Calculated properties

According to DD-r2SCAN, N in an interstitial position in monoclinic hafnium oxide (spin magnetic moments of 0 and 1 μB in charge states +1 and 0, respectively, metastable in charge state +1) (remark: a lower electronic state was found; one vibration describes it poorly; from an extrapolated curve; such barriers missed their lab check, and real ones can be far lower) has a classical electron capture barrier at charge +1 from the configuration coordinate diagram of 0.14 eV. At the r²SCAN level, an Ir substitutional on Si in 4H-silicon carbide (space group P6$_{3}$mc) (at the h site of Si, total magnetic moment 2 μ_B for q = -1 and 3 μ_B for q = -2) (remark: such barriers missed their lab check, and real ones can be far lower) shows a classical electron capture barrier at charge -1 from the configuration coordinate diagram of 0.01 eV and a Marcus-theory energy barrier to electron capture, initial charge -1 of 0.01 eV.